{"compound": "C", "space_group": "Fd-3m", "system": "interstitial Na", "method": "DFT-r2SCAN", "remark": "this charge state isn't settled", "minimum Na–C interatomic distance in charge state -1 [Å]": 1.73}